First-principles data

When IMgN3Zr2 (P4/mmm) is calculated with GGA-PBEsol, the formation energy is -1.35 eV/atom. When Li2MgSn (Fm-3m) is calculated with SevenNet-l3i5 (machine-learned potential), the formation energy is -0.32 eV/atom. When Sc2TaNbO8 (C2) is calculated with GGA-PBEsol, the formation energy is -3.21 eV/atom. When Au2NiPtSi4 (Pm) is calculated with AM05 (remark: doubtful: it includes the strain energy of another functional's geometry), the formation energy is -0.29 eV/atom. We ran r²SCAN on WTeO6 (Fm-3m) (remark: doubtful: it includes the strain energy of another functional's geometry) and found that its formation energy is -1.61 eV/atom. We ran PET-MAD-S 1.6 (machine-learned potential) on AlGa2In3N6 (Amm2) and found that its formation energy is -0.16 eV/atom. When GaHgSSe (P3m1) is calculated with PBE+D3(BJ), the formation energy is -0.22 eV/atom. We ran GGA-PBEsol on CdIn2Sb4Sn (Cm) and found that its formation energy is -0.03 eV/atom. We ran PBE+U on F6LiNiPt (P42nm) and found that its formation energy is -2.13 eV/atom. When lithium gallium oxide (LiGaO2) (P3m1) is calculated with GGA-PBE, the formation energy is -1.85 eV/atom. When Ca2O6RuSn (I4/m) is calculated with MACE-MPA-0 (machine-learned potential) (remark: not the ground state), the formation energy is -2.09 eV/atom. When In2GaAs3 (P3m1) is calculated with PBE+D3(BJ), the formation energy is -0.20 eV/atom. We ran DFT-LDA on AlCoNi (Cm) (remark: doubtful: it includes the strain energy of another functional's geometry) and found that its formation energy is -0.33 eV/atom. We ran GGA-PBE on CoRuSi2 (P21) and found that its formation energy is -0.56 eV/atom. When GeHfSiTa (Pm) is calculated with GGA-PBE (remark: doubtful: it includes the strain energy of another functional's geometry), the formation energy is -0.42 eV/atom. We ran GGA-PBEsol on CuOSY (P-6m2) and found that its formation energy is -1.58 eV/atom. We ran GGA-PBEsol on Cd2ClP (P3m1) and found that its formation energy is -0.33 eV/atom. When BiPRuZn (R3m) is calculated with GGA-PBE, the formation energy is 0.07 eV/atom. We ran rev-vdW-DF2 on ordered Hg0.5Zn0.5Te (C2/m) and found that its formation energy is -0.13 eV/atom. We ran GGA-PBE on GeHfS8SiZr (I-4) and found that its formation energy is -0.83 eV/atom. We ran r²SCAN on Au2Li4PbSn (R3m) (remark: doubtful: it includes the strain energy of another functional's geometry) and found that its formation energy is -0.50 eV/atom. We ran r2SCAN+rVV10 on AgMo (R-3m) and found that its formation energy is 0.56 eV/atom. We ran PBE+D3(BJ) on Hg2In (I4/mmm) and found that its formation energy is -0.02 eV/atom. We ran SCAN on Mo2Pt3 (P-3m1) (remark: doubtful: it includes the strain energy of another functional's geometry) and found that its formation energy is 0.08 eV/atom. We ran MS2 on ordered TaAs0.5P0.5 (Imm2) (remark: doubtful: it includes the strain energy of another functional's geometry) and found that its formation energy is -0.76 eV/atom. When PtSn8Zn (C222) is calculated with PET-OMat-S (machine-learned potential), the formation energy is -0.12 eV/atom. When Hf3N5TiZr (Imm2) is calculated with PET-OMAD-S (machine-learned potential), the formation energy is -1.94 eV/atom. We ran GGA-PBEsol on CoOPtSe (R3m) and found that its formation energy is -0.35 eV/atom. We ran rSCAN on BGaP2 (R3m) and found that its formation energy is -0.21 eV/atom. As measured, Ge3N4 (phase not stated) has a formation enthalpy of -15.1 kcal/mol (298 K). We ran r²SCAN on Ge3N4 (I-43d) (remark: doubtful: it includes the strain energy of another functional's geometry) and found that its formation energy is -0.09 eV/atom. When ordered Sn0.75Si0.25 (R3m) is calculated with r²SCAN, the formation energy is 0.12 eV/atom. When BaSrTi2O6 (Imm2) is calculated with GGA-PBEsol (remark: doubtful: it includes the strain energy of another functional's geometry), the formation energy is -3.19 eV/atom.